Ba1 Pt1 Sn3 [I4mm], crystal structure from r2SCAN
functional: GGA-PBEsol
ballistic conductance per area (across the (001) plane): 0.288 ×10¹⁵ S/m²
ballistic conductance per area (across the (100) plane): 0.373 ×10¹⁵ S/m²
ballistic conductance per area (across the (110) plane): 0.372 ×10¹⁵ S/m²
ballistic conductance per area (across the (101) plane): 0.369 ×10¹⁵ S/m²
ballistic conductance per area (across the (111) plane): 0.370 ×10¹⁵ S/m²

Ru2 Si2 Y1 [I4/mmm], crystal structure from r2SCAN
functional: HSE
ballistic conductance per area (across the (001) plane): 0.648 ×10¹⁵ S/m²
ballistic conductance per area (across the (100) plane): 0.484 ×10¹⁵ S/m²
ballistic conductance per area (across the (110) plane): 0.461 ×10¹⁵ S/m²
ballistic conductance per area (across the (101) plane): 0.518 ×10¹⁵ S/m²
ballistic conductance per area (across the (111) plane): 0.468 ×10¹⁵ S/m²

As2 La1 Pd2 [I4/mmm], crystal structure from r2SCAN
functional: HSE
ballistic conductance per area (across the (001) plane): 0.418 ×10¹⁵ S/m²
ballistic conductance per area (across the (100) plane): 0.348 ×10¹⁵ S/m²
ballistic conductance per area (across the (110) plane): 0.357 ×10¹⁵ S/m²
ballistic conductance per area (across the (101) plane): 0.367 ×10¹⁵ S/m²
ballistic conductance per area (across the (111) plane): 0.368 ×10¹⁵ S/m²

CoSn-type RhPb, crystal structure from r2SCAN
functional: r²SCAN
ballistic conductance per area (across the (0001) plane): 0.837 ×10¹⁵ S/m²
ballistic conductance per area (across the (10-10) plane): 0.238 ×10¹⁵ S/m²
ballistic conductance per area (across the (11-20) plane): 0.242 ×10¹⁵ S/m²
ballistic conductance per area (across the (10-11) plane): 0.636 ×10¹⁵ S/m²

B3 Co1 W3 [Cmcm], r2SCAN-optimized geometry with lattice parameters a < b < c
functional: r²SCAN
ballistic conductance per area (across the (001) plane): 0.510 ×10¹⁵ S/m²
ballistic conductance per area (across the (100) plane): 0.434 ×10¹⁵ S/m²
ballistic conductance per area (across the (010) plane): 0.339 ×10¹⁵ S/m²
ballistic conductance per area (across the (110) plane): 0.427 ×10¹⁵ S/m²
ballistic conductance per area (across the (101) plane): 0.442 ×10¹⁵ S/m²
ballistic conductance per area (across the (011) plane): 0.420 ×10¹⁵ S/m²

NiAs-type nickel bismuthide
functional: LAK
remark: not checked against measurements
ballistic conductance per area (across the (0001) plane): 0.804 ×10¹⁵ S/m²
ballistic conductance per area (across the (10-10) plane): 0.834 ×10¹⁵ S/m²
ballistic conductance per area (across the (11-20) plane): 0.855 ×10¹⁵ S/m²
ballistic conductance per area (across the (10-11) plane): 0.812 ×10¹⁵ S/m²
ballistic conductance per area (mean over all planes): 0.813 ×10¹⁵ S/m²

Pd5GaAs [P4/mmm], r2SCAN structure
functional: r²SCAN
ballistic conductance per area (across the (001) plane): 0.228 ×10¹⁵ S/m²
ballistic conductance per area (across the (100) plane): 0.188 ×10¹⁵ S/m²
ballistic conductance per area (across the (110) plane): 0.196 ×10¹⁵ S/m²
ballistic conductance per area (across the (101) plane): 0.197 ×10¹⁵ S/m²
ballistic conductance per area (across the (111) plane): 0.194 ×10¹⁵ S/m²

B2 La3 N4 [Immm], r2SCAN-optimized geometry with lattice parameters a < b < c
functional: LAK
ballistic conductance per area (across the (001) plane): 0.124 ×10¹⁵ S/m²
ballistic conductance per area (across the (100) plane): 0.211 ×10¹⁵ S/m²
ballistic conductance per area (across the (010) plane): 0.170 ×10¹⁵ S/m²
ballistic conductance per area (across the (110) plane): 0.194 ×10¹⁵ S/m²
ballistic conductance per area (across the (101) plane): 0.204 ×10¹⁵ S/m²
ballistic conductance per area (across the (011) plane): 0.160 ×10¹⁵ S/m²

AuIn2 [Fm-3m], r2SCAN structure
functional: GGA-PBEsol
ballistic conductance per area (across the (001) plane): 0.646 ×10¹⁵ S/m²
ballistic conductance per area (across the (110) plane): 0.659 ×10¹⁵ S/m²
ballistic conductance per area (across the (111) plane): 0.681 ×10¹⁵ S/m²

ZrMoSi [Pnma], r2SCAN structure, axes b < a < c
functional: GGA-PBEsol
ballistic conductance per area (across the (111) plane): 0.349 ×10¹⁵ S/m²

Pd2 Si3 Y3 [Cmcm], r2SCAN-optimized geometry with lattice parameters a < b < c
functional: r²SCAN
ballistic conductance per area (across the (001) plane): 0.132 ×10¹⁵ S/m²
ballistic conductance per area (across the (100) plane): 0.271 ×10¹⁵ S/m²
ballistic conductance per area (across the (010) plane): 0.273 ×10¹⁵ S/m²
ballistic conductance per area (across the (110) plane): 0.268 ×10¹⁵ S/m²
ballistic conductance per area (across the (101) plane): 0.263 ×10¹⁵ S/m²
ballistic conductance per area (across the (011) plane): 0.230 ×10¹⁵ S/m²

ordered Mg0.5Zn0.5Ag [Fm-3m], crystal structure from r2SCAN
functional: GGA-PBEsol
ballistic conductance per area (across the (001) plane): 0.856 ×10¹⁵ S/m²
ballistic conductance per area (across the (110) plane): 0.838 ×10¹⁵ S/m²
ballistic conductance per area (across the (111) plane): 0.876 ×10¹⁵ S/m²

H1 Pd3 Tl1 [Pm-3m], crystal structure from r2SCAN
functional: HSE
ballistic conductance per area (across the (001) plane): 0.155 ×10¹⁵ S/m²
ballistic conductance per area (across the (110) plane): 0.159 ×10¹⁵ S/m²
ballistic conductance per area (across the (111) plane): 0.163 ×10¹⁵ S/m²

Ca1 Sn1 Zn1 [P63/mmc], crystal structure from r2SCAN
functional: r²SCAN
ballistic conductance per area (across the (0001) plane): 0.0324 ×10¹⁵ S/m²
ballistic conductance per area (across the (10-10) plane): 0.0705 ×10¹⁵ S/m²
ballistic conductance per area (across the (11-20) plane): 0.0722 ×10¹⁵ S/m²
ballistic conductance per area (across the (10-11) plane): 0.0660 ×10¹⁵ S/m²

C49 titanium disilicide [Cmcm]
functional: HSE
remark: not checked against measurements
ballistic conductance per area (across the (111) plane): 0.366 ×10¹⁵ S/m²
ballistic conductance per area (mean over all planes): 0.321 ×10¹⁵ S/m²

Ge4 Y3 [Cmcm], r2SCAN-optimized geometry with lattice parameters a < b < c
functional: HSE
ballistic conductance per area (across the (111) plane): 0.282 ×10¹⁵ S/m²

Nb1 Pd2 [Immm]
functional: GGA-PBEsol
remark: not checked against measurements
ballistic conductance per area (across the (111) plane): 1.05 ×10¹⁵ S/m²
ballistic conductance per area (mean over all planes): 0.915 ×10¹⁵ S/m²

auricupride (Cu3Au)
functional: LAK
remark: not checked against measurements
ballistic conductance per area (across the (001) plane): 0.806 ×10¹⁵ S/m²
ballistic conductance per area (across the (110) plane): 0.861 ×10¹⁵ S/m²
ballistic conductance per area (across the (111) plane): 0.855 ×10¹⁵ S/m²
ballistic conductance per area (mean over all planes): 0.839 ×10¹⁵ S/m²

Li2Tl [Cmcm], r2SCAN structure, axes a < c < b
functional: LAK
ballistic conductance per area (across the (001) plane): 0.609 ×10¹⁵ S/m²
ballistic conductance per area (across the (100) plane): 0.495 ×10¹⁵ S/m²
ballistic conductance per area (across the (010) plane): 0.412 ×10¹⁵ S/m²
ballistic conductance per area (across the (110) plane): 0.498 ×10¹⁵ S/m²
ballistic conductance per area (across the (101) plane): 0.555 ×10¹⁵ S/m²
ballistic conductance per area (across the (011) plane): 0.589 ×10¹⁵ S/m²

Al2 Hf6 Pt1 [P-62m], crystal structure from r2SCAN
functional: r2SCAN + SOC
ballistic conductance per area (across the (0001) plane): 0.890 ×10¹⁵ S/m²
ballistic conductance per area (across the (10-10) plane): 0.223 ×10¹⁵ S/m²
ballistic conductance per area (across the (11-20) plane): 0.224 ×10¹⁵ S/m²
ballistic conductance per area (across the (10-11) plane): 0.812 ×10¹⁵ S/m²

ordered Mg0.625Hg0.375 [P63/mcm], crystal structure from r2SCAN
functional: r2SCAN + SOC
ballistic conductance per area (across the (0001) plane): 0.417 ×10¹⁵ S/m²
ballistic conductance per area (across the (10-10) plane): 0.364 ×10¹⁵ S/m²
ballistic conductance per area (across the (11-20) plane): 0.362 ×10¹⁵ S/m²
ballistic conductance per area (across the (10-11) plane): 0.410 ×10¹⁵ S/m²

YTe3 [Cmcm], r2SCAN structure, axes a < c < b
functional: r2SCAN + SOC
remark: without dispersion, so weakly bound layers or chains may lie too far apart
ballistic conductance per area (across the (001) plane): 0.478 ×10¹⁵ S/m²
ballistic conductance per area (across the (100) plane): 0.479 ×10¹⁵ S/m²
ballistic conductance per area (across the (010) plane): 0.0156 ×10¹⁵ S/m²
ballistic conductance per area (across the (110) plane): 0.472 ×10¹⁵ S/m²
ballistic conductance per area (across the (101) plane): 0.400 ×10¹⁵ S/m²
ballistic conductance per area (across the (011) plane): 0.472 ×10¹⁵ S/m²

Ge1 Ni2 Sr1 [P63/mmc]
functional: r²SCAN
remark: not checked against measurements
ballistic conductance per area (across the (0001) plane): 0.195 ×10¹⁵ S/m²
ballistic conductance per area (across the (10-10) plane): 0.877 ×10¹⁵ S/m²
ballistic conductance per area (across the (11-20) plane): 0.863 ×10¹⁵ S/m²
ballistic conductance per area (across the (10-11) plane): 0.833 ×10¹⁵ S/m²
ballistic conductance per area (mean over all planes): 0.697 ×10¹⁵ S/m²

C2 Cl5 La4 [Immm], r2SCAN-optimized geometry with lattice parameters a < b < c
functional: r2SCAN + SOC
remark: without dispersion, so weakly bound layers or chains may lie too far apart
ballistic conductance per area (across the (001) plane): 0.0106 ×10¹⁵ S/m²
ballistic conductance per area (across the (100) plane): 0.213 ×10¹⁵ S/m²
ballistic conductance per area (across the (010) plane): 0.0629 ×10¹⁵ S/m²
ballistic conductance per area (across the (110) plane): 0.191 ×10¹⁵ S/m²
ballistic conductance per area (across the (101) plane): 0.208 ×10¹⁵ S/m²
ballistic conductance per area (across the (011) plane): 0.0574 ×10¹⁵ S/m²

InTaSe2 [P-6m2], r2SCAN structure
functional: r2SCAN + SOC
remark: the lattice has imaginary phonons at 295 K in one or more functionals
ballistic conductance per area (across the (0001) plane): 0.218 ×10¹⁵ S/m²
ballistic conductance per area (across the (10-10) plane): 0.356 ×10¹⁵ S/m²
ballistic conductance per area (across the (11-20) plane): 0.356 ×10¹⁵ S/m²
ballistic conductance per area (across the (10-11) plane): 0.361 ×10¹⁵ S/m²

V2B3 [Cmcm], r2SCAN structure, axes c < a < b
functional: HSE
ballistic conductance per area (across the (001) plane): 0.832 ×10¹⁵ S/m²
ballistic conductance per area (across the (100) plane): 0.745 ×10¹⁵ S/m²
ballistic conductance per area (across the (010) plane): 0.607 ×10¹⁵ S/m²
ballistic conductance per area (across the (110) plane): 0.741 ×10¹⁵ S/m²
ballistic conductance per area (across the (101) plane): 0.754 ×10¹⁵ S/m²
ballistic conductance per area (across the (011) plane): 0.828 ×10¹⁵ S/m²

Nb1 Rh3 [P63/mmc], crystal structure from r2SCAN
functional: r2SCAN + SOC
ballistic conductance per area (across the (0001) plane): 0.788 ×10¹⁵ S/m²
ballistic conductance per area (across the (10-10) plane): 0.735 ×10¹⁵ S/m²
ballistic conductance per area (across the (11-20) plane): 0.730 ×10¹⁵ S/m²
ballistic conductance per area (across the (10-11) plane): 0.846 ×10¹⁵ S/m²

V2CAs MAX phase, crystal structure from r2SCAN
functional: LAK
ballistic conductance per area (across the (0001) plane): 0.772 ×10¹⁵ S/m²
ballistic conductance per area (across the (10-10) plane): 0.575 ×10¹⁵ S/m²
ballistic conductance per area (across the (11-20) plane): 0.572 ×10¹⁵ S/m²
ballistic conductance per area (across the (10-11) plane): 0.584 ×10¹⁵ S/m²

Ba1 In1 [Cmcm], after r2SCAN structural relaxation, unit cell with c < a < b
functional: r2SCAN + SOC
ballistic conductance per area (across the (001) plane): 0.122 ×10¹⁵ S/m²
ballistic conductance per area (across the (100) plane): 0.119 ×10¹⁵ S/m²
ballistic conductance per area (across the (010) plane): 0.106 ×10¹⁵ S/m²
ballistic conductance per area (across the (110) plane): 0.120 ×10¹⁵ S/m²
ballistic conductance per area (across the (101) plane): 0.129 ×10¹⁵ S/m²
ballistic conductance per area (across the (011) plane): 0.122 ×10¹⁵ S/m²

Ga12 Pd1 Y4 [Im-3m], crystal structure from r2SCAN
functional: r²SCAN
ballistic conductance per area (across the (001) plane): 0.287 ×10¹⁵ S/m²
ballistic conductance per area (across the (110) plane): 0.286 ×10¹⁵ S/m²
ballistic conductance per area (across the (111) plane): 0.292 ×10¹⁵ S/m²

Ga1 La1 Pd2 [Pnma], r2SCAN-relaxed structure, c < b < a
functional: r2SCAN + SOC
ballistic conductance per area (across the (111) plane): 0.299 ×10¹⁵ S/m²

B1 Pd4 Sr1 [Pnma], r2SCAN-relaxed structure, b < a < c
functional: r²SCAN
ballistic conductance per area (across the (001) plane): 0.225 ×10¹⁵ S/m²
ballistic conductance per area (across the (100) plane): 0.413 ×10¹⁵ S/m²
ballistic conductance per area (across the (010) plane): 0.284 ×10¹⁵ S/m²
ballistic conductance per area (across the (110) plane): 0.342 ×10¹⁵ S/m²
ballistic conductance per area (across the (101) plane): 0.378 ×10¹⁵ S/m²
ballistic conductance per area (across the (011) plane): 0.276 ×10¹⁵ S/m²